{"formula": "(11-20)-oriented InAl₂BAs₄ surface", "sg": "R3m", "case": "3.9 Å film", "xc": "HSE06 hybrid DFT", "theoretical min. direct gap [eV]": 2.354}
{"formula": "WRhPt₃Ni", "sg": "Cmcm", "xc": "r2SCAN meta-GGA", "N(E) within ~0.4 eV of EF [states/eV per atom]": 1.014}
{"formula": "SrPt4Sb4P2", "sg": "Cc", "xc": "PET-OMat-S (machine-learned potential)", "GH [GPa]": 39.69, "E_VRH [GPa]": 105.3, "Γ-point frequency of the computational cell's topmost phonon branch [cm^-1]": 335.4, "energy relative to the composition-weighted average of SrPt₄Sb₆ and SrPt₄P₆ in their C2/c forms [meV/atom]": 44.41, "Hill-averaged Poisson ratio": 0.326, "isotropic aggregate VP [km/s]": 4.023}
{"formula": "Sb₂SeTe₂", "sg": "P2/m", "case": "2D sheet, 1 layer", "xc": "HSE06+D3", "mean NN distance [angstrom]": 2.878, "thickness d from the bottommost to the topmost atom [angstrom]": 7.503, "cell length a [angstrom]": 4.161, "lattice parameter b [angstrom]": 7.198}
{"formula": "Ba2Ca2Au4BiSb3", "sg": "Cm", "xc": "HSE06 hybrid DFT", "theoretical band gap [eV]": 0.00}
{"formula": "CaAg₅F₈", "sg": "I-4", "xc": "DFT (PBEsol)", "N(E) within ~0.4 eV of EF [states/eV per atom]": 0.474}
{"formula": "Fr2NaAsBr6", "sg": "Fm-3m", "case": "(110) surface, 11.7 Å film", "xc": "r2SCAN meta-GGA", "E_vac − E_CBM [eV]": 3.64}
{"formula": "Pd3In", "sg": "Pm-3m", "xc": "rev-vdW-DF2", "N(E) within ~0.4 eV of EF [states/eV per atom]": 0.745}